Calculated properties

We ran r2SCAN on the neutral gallium vacancy in TiPdNiGa (F-43m) (supercell of 32 atoms) and found that its density of states within about 0.4 eV of the Fermi level is 0.722 states/eV per atom.

When a tin-for-silicon substitution in ZnIn6SiN8 (P-42m) (1 in every 4 substituted) is calculated with HISS, the theoretical widest gap near the Fermi level is 1.506 eV and the theoretical gap between filled and empty levels is 1.506 eV.

When a sulfur-for-nitrogen substitution in In2Ga2NSb3 (C2) (1 in every 4 substituted) is calculated with N12, the theoretical gap between filled and empty levels is 0.000 eV.

When a sodium-for-germanium substitution in kesterite-type Cu2ZnGeTe4 (1 in every 4 substituted) is calculated with r2SCAN, the lattice constant a is 6.028 Å, the lattice constant c is 12.15 Å, the mean distance from the doped site to its 4 nearest neighbours is 2.909 Å and the change in volume per atom is 1.424 %.